alpha-quartz SiO2 (P3221), Sn on Si's site next to interstitial H, charge 0, spin 1/2, about C1 symmetry, nucleus: O with 1 Si at 1.59 Å and 1 Sn at 1.94 Å, 1.94 Å from the atom with the most spin by HSE06 → ¹⁷O isotropic hyperfine coupling constant -95.0 MHz, b(¹⁷O) in A∥ = a + 2b -18.3 MHz, ¹⁷O quadrupolar coupling constant C$_{Q}$ -5.23 MHz, η$_{EFG}$ 0.45, Voronoi atomic spin population ρ 0.111 electrons, site-projected net spin of s character (PAW sphere) 0.011 electrons